Computed values

| compound | case | method | remark | result |
|---|---|---|---|---|
| Si vacancy near the interface of nitrided SiO2 on Si0.75Ge0.25(110) strained to Si | at a depth of 2.7 Å in the Si$_{0.75}$Ge$_{0.25}$ from interface 1, with 2 Ge + 2 Si as nearest neighbors | TASK | one site in one model; a nearby site is lower; a lower state of another sort isn't counted; the defect moves or rebonds away from this site; includes a wider rearrangement of the stack; its rebonding leaves an atom further out short of a bond; not converged with the cell's size; the same calculation in HSE06 missed its lab check | effective correlation energy U (charge +1) 0.40 eV; effective correlation energy U (charge 0) 0.78 eV |
| interstitial O near the interface of SiO$_{2}$ on the polar faces of Al$_{0.25}$Ga$_{0.75}$N | 0.5 Å into the amorphous SiO2 from interface 2, the N face, (000-1), of Al0.25Ga0.75N against SiO2, bonded to 1 Ga + 1 Si at charge +2, bonded to 1 Ga + 1 Si at charge -2 | hybrid DFT (HSE06) | one site in one model; includes a wider rearrangement of the stack; the defect moves or rebonds away from this site; not converged with the cell's size; this method missed its lab check | effective correlation energy U (charge +1) 0.60 eV |
| C_Si near the SiO$_{2}$/4H-SiC polar-face interfaces (model 3) | 4H-SiC(000$\bar{1}$)/SiO$_{2}$, C face, interface 2, 1.6 Å inside the SiC, site coordination 4 C | HISS | one site in one model; the same calculation in HSE06 missed its lab check | effective correlation energy U (charge +1) -0.15 eV; effective correlation energy U (charge 0) 3.98 eV |
| interface-adjacent O vacancy for o-HfO$_{2}$(100) on a-SiO$_{2}$ | depth 3.0 Å in o-HfO$_{2}$ (from interface 2), 4-fold Hf-coordinated site | hybrid DFT (HSE06) | one site in one model; this method missed its lab check | effective correlation energy U (charge 0) 1.35 eV; effective correlation energy U (charge -1) -0.28 eV |
| N vacancy near the pseudomorphic Al$_{0.5}$Ga$_{0.5}$N/GaN(0001) interface | 0.9 Å into the GaN from interface 2 (N-face (000$\bar{1}$) GaN against Al$_{0.5}$Ga$_{0.5}$N), site bonded to 1 Al + 3 Ga | hybrid DFT (HSE06) | one site in one model; this method missed its lab check | effective correlation energy U (charge +2) -0.20 eV; effective correlation energy U (charge +1) 2.75 eV; effective correlation energy U (charge 0) 0.16 eV |
| Ge3≡Ge• dangling bond near the GeO$_{2}$/Ge(111) interface | z = 0.8 Å into Ge, with z = 0 at interface 2 | HISS | one site in one model; the same calculation in HSE06 failed its lab check on Si and SiC | effective correlation energy U (charge 0) 0.55 eV |
| interstitial O atom in the vicinity of the a-HfO$_{2}$/a-Al$_{2}$O$_{3}$ interface | distance to interface 2 = 0.9 Å, in a-Al$_{2}$O$_{3}$, CN(O) = 2 at q = +2, CN(Al) = 2 and CN(Hf) = 2 at q = -2 | HISS | one site in one model; includes a wider rearrangement of the stack; the defect moves or rebonds away from this site; not converged with the cell's size; its depth differs with its charge; the same calculation in HSE06 missed its lab check | effective correlation energy U (charge 0) 1.73 eV |